Simulation summary

[r2SCAN] monoclinic CaY6ThC10 [Pm]: volume = 16.5 Å³/atom
[r2SCAN] Pt13Ag2Au3B2 [P31m]: net magnetic moment = 0.00 μB/atom
[r2SCAN+U] triclinic Ni4Al4O4(AsO3)(AsO4)3 [P1]: largest atomic moment = 1.71 μB, magnetisation = 0.00 T, lead of parallel spins over the best other order = -3.9 meV per magnetic atom
[r2SCAN+rVV10] tetragonal HfSiSe [I4/mmm]: bulk modulus = 59 GPa
[r2SCAN] orthorhombic La3CBi [Pnma], (102) face: work function = 3.07 eV
[HSE06] SrCu2GeSe2S2 [P3121]: computed least direct gap = 2.05 eV
[r2SCAN] monoclinic Ti15S16 [Cm]: density = 4.29 g/cm³, energy above competing phases = 38 meV/atom, cohesive energy = 5.41 eV/atom, states at Fermi level = 0.24 per eV per atom
[r2SCAN] orthorhombic La2Al4O9 [Pbam]: formation energy = -3.40 eV/atom
[r2SCAN] monoclinic Pd6Ge5Sb [P21/m]: net magnetic moment = 0.00 μB/atom
[r2SCAN] Sr2HfO4 [Pbam]: density = 6.68 g/cm³, energy above competing phases = 47 meV/atom, cohesive energy = 6.46 eV/atom
[G₀W₀@r2SCAN (with r2SCAN's spin-orbit coupling added)] orthorhombic GaAl4P5 [Cmc21]: computed least direct gap by G0W0 with spin-orbit coupling = 3.11 eV, computed excess of the least direct gap over the band gap by G0W0 with spin-orbit coupling = 0.34 eV
[r2SCAN] orthorhombic AgRh2F7 [Imma], (010) face: surface energy = 0.68 J/m2
[r2SCAN+rVV10] rhombohedral LiCuF6 [R-3]: density = 3.66 g/cm³, energy above competing phases = 106 meV/atom, cohesive energy = 2.97 eV/atom
[r2SCAN+rVV10] orthorhombic Mg3Se2S [Immm]: volume = 19.3 Å³/atom
[r2SCAN+rVV10] orthorhombic Mo2SiS6 [Aem2], (010) face: surface energy = 0.10 J/m2
[r2SCAN+rVV10] trigonal NaSnTe [P-3m1]: net magnetic moment = 0.00 μB/atom
[r2SCAN] tetragonal Co8Ir [I4/mmm]: net magnetic moment = 1.78 μB/atom
[r2SCAN] monoclinic K6Hf12N17 [P2/m]: formation energy = -1.54 eV/atom
[r2SCAN] tetragonal Mn3Si [P42/n]: net magnetic moment = 0.00 μB/atom
[band alignment in G0W0 (on r2SCAN's bands)] Sr3Hf2O7 [Ccce], (010) surface (remark: the crystal distorts in a learned potential): ionisation energy by G0W0 at the most stable face = 5.64 eV, electron affinity by G0W0 at the most stable face = -0.68 eV
[r2SCAN] triclinic Ag2CrGe8Te11 [P1]: largest atomic moment = 3.31 μB, magnetisation = 0.05 T, size of the spin polarisation at Fermi level = 12 %, lead of parallel spins over the best other order = 12 meV per magnetic atom
[HSE06] orthorhombic AcBiAl2O6 [Imm2]: net magnetic moment = 0.00 μB/atom
[r2SCAN] Hf6Os5Au2 [I4/mmm]: net magnetic moment = 0.00 μB/atom
[r2SCAN] rhombohedral Hf8In4N5 [R-3m]: net magnetic moment = 0.00 μB/atom